First-principles data

[r2SCAN meta-GGA] wadeite-type TiRb2Si3O9, absolute temperature 300 K: frequency at which the normalised accumulated lattice thermal conductivity for 100 nm crystallites reaches 50% = 107 cm-1, frequency at which the normalised accumulated lattice thermal conductivity for 100 nm crystallites reaches 90% = 417 cm-1
[r2SCAN meta-GGA] reidite (ZrSiO4) [I4_1/a, No. 88]: strongest IR peak position = 847 cm-1, absolute infrared intensity of the most intense band = 2476 km/mol, total infrared intensity = 6468 km/mol, maximum polar LO phonon wavenumber = 1023 cm-1
[r2SCAN meta-GGA] NaCu3Te2 [R-3m]: maximum polar LO phonon wavenumber = 203 cm-1
[r2SCAN+U] CuFe2(AsO4)2(OH)2 [P-1]: u_rms(Cu) along a at 298 K = 0.102 Å, rms displacement of Cu along the b axis at 298 K = 0.071 Å, √⟨u_c²⟩ of Cu at 298 K = 0.084 Å, u_rms(Fe) along a at 298 K = 0.078 Å, rms displacement of Fe along the b axis at 298 K = 0.074 Å, √⟨u_c²⟩ of Fe at 298 K = 0.077 Å
[r2SCAN with spin–orbit coupling] Sr2SiS4 [P2_1/m, No. 11], conduction electrons: S (300 K, doping 1e+18 cm⁻³) = -493 μV K⁻¹, S (300 K, doping 1e+19 cm⁻³) = -297 μV K⁻¹, S (300 K, doping 1e+20 cm⁻³) = -122 μV K⁻¹, S (300 K, doping 1e+21 cm⁻³) = -34 μV K⁻¹
[r2SCAN with spin–orbit coupling] PtTi3S8 [R-3m], electrons (remark: The undoped crystal's own electrons and holes change the coefficient by 10 μV/K or more up to 10¹⁸ per cm³ at 300 K, up to 10¹⁹ at 600 K and up to 10²⁰ at 900 K, and the second set's often at heavier doping and lower temperature too. Those values, of which some even have their sign reversed, hang on the gap, and on giving electrons and holes the same relaxation time. r2SCAN usually makes a gap too narrow. HSE06 gives these bands a gap of 0.74 eV): maximum power factor divided by relaxation time at 300 K with a Seebeck coefficient magnitude of at least 100 μV/K = 17 ×10¹⁰ W/(m K² s)
[HSE06 with spin–orbit coupling] LaP2 [Cc, No. 9]: σ/τ (undoped, best-conducting axis, 600 K) = 0.00023 ×10¹⁸ per Ω m s, σ/τ (undoped, best-conducting axis, 900 K) = 0.012 ×10¹⁸ per Ω m s, electrical conductivity divided by relaxation time (undoped, second-best conducting axis, 600 K) = 0.00019 ×10¹⁸ per Ω m s, electrical conductivity divided by relaxation time (undoped, second-best conducting axis, 900 K) = 0.011 ×10¹⁸ per Ω m s, intrinsic conductivity per relaxation time σ/τ at 600 K along the least conductive axis = 0.00012 ×10¹⁸ per Ω m s, intrinsic conductivity per relaxation time σ/τ at 900 K along the least conductive axis = 0.0067 ×10¹⁸ per Ω m s
[r2SCAN meta-GGA] Bi2GeO5 [Cmc21] (remark: without LO-TO splitting): highest optical phonon frequency at Γ = 855 cm-1